Simulation summary

According to r²SCAN+rVV10, Ca2NiN2 (space group I4/mmm) has a total magnetic moment per atom of 0.00 μB/atom. At the r2SCAN level, ScAuSn (space group P6₃mc) shows a total magnetic moment per atom of 0.00 μB/atom.